Computed values

Cd3Te2S (space group P3m1), gap: HSE06, wavelength: 589, thickness: 500 by HSE06 (with r2SCAN's spin-orbit coupling added) → theoretical band-gap energy (incl. SOC) 0.74 eV, theoretical lowest direct gap minus fundamental gap (SOC included) 0.00 eV
TiSn9O20 (space group C2/m) by HSE06 → theoretical band-gap energy (incl. SOC) 3.36 eV, mass per unit volume 6.71 g/cc, decomposition energy (negative if stable) 13 meV/atom
In7AlAs8 (space group F-43m), temperature: 900, carriers: electrons, doping: 19 by r2SCAN → theoretical band-gap energy (incl. SOC) 0.33 eV
ZnAlSbTe (space group R3m), temperature: 600, carriers: electrons, doping: 19 by r2SCAN's bands with HSE06's correction to the gap (with spin-orbit coupling) → theoretical band-gap energy (incl. SOC) 1.83 eV
Sr2La2MgTi3O12 (space group P1) by HSE06 → theoretical band-gap energy (incl. SOC) 3.59 eV
RaSr3Zr4O12 (space group I4mm) by r2SCANh → theoretical band-gap energy (incl. SOC) 4.67 eV, mass per unit volume 6.05 g/cc, decomposition energy (negative if stable) 36 meV/atom
ScVO2(SeO3)2 (space group P21/c), temperature: 900, carriers: electrons, doping: 19 by r2SCAN's bands with HSE06's correction to the gap (with spin-orbit coupling) → theoretical band-gap energy (incl. SOC) 4.06 eV
Ga2SiS (space group I-42d), temperature: 600, carriers: holes, doping: 19 by r2SCAN's bands with HSE06's correction to the gap (with spin-orbit coupling) → theoretical band-gap energy (incl. SOC) 2.08 eV